r2SCAN meta-GGA predicts that Cd₃ZnS₄ in Pm, monoclinic (cell parameters taken from Cd₃ZnSe₄) has a conduction-band effective mass of 0.15 m0.
optB88-vdW predicts that titanium(IV) oxide in P6₂22, hexagonal ((10-10)-plane biaxial strain: -1%) has a conduction-band effective mass of 1.22 m0. Measurements on unstrained TiO2 (anatase, I41/amd) find an electron mass of 1 m_e (single crystal).
DFT (PBE) predicts that RbK2Mn2F7 in I4/mmm (+0.5% biaxial strain in the (001) plane) (remark: not the ground state) has a conduction-band effective mass of 0.51 m0.
r2SCAN meta-GGA gives 2H-tungsten(IV) selenide ((0001)-plane biaxial strain: +0.75%) a conduction-band effective mass of 0.51 m0.
DFT (PBE) gives Na₂SeO in P-6m2, hexagonal a conduction-band effective mass of 0.50 m0.
DFT (PBE) gives InScO₃ in R3m, rhombohedral a conduction-band effective mass of 0.29 m0.
DFT-LDA gives SrAl2HfO6 in I-42m a conduction-band effective mass of 1.11 m0.
DFT (PBE) predicts that Na₂TaNbO₆ in R-3, rhombohedral (remark: doubtful) has a conduction-band effective mass of 0.48 m0.
GFN1-xTB (tight binding) gives Si₂C₃ in I-4m2, tetragonal a conduction-band effective mass of 0.54 m0.
DFT-LDA gives WMoS2Se2 in Pm (-3% biaxial strain in the (001) plane) (remark: doubtful) a conduction-band effective mass of 0.47 m0.
PW91 predicts that AlBN₂ in Cm, monoclinic ((001)-plane biaxial strain: -0.5%) has a conduction-band effective mass of 0.76 m0.
DFT-LDA gives Bi₄S₃Te₃ in R3m, rhombohedral (remark: doubtful: the gap is so narrow that the bands may be inverted) a conduction-band effective mass of 0.28 m0.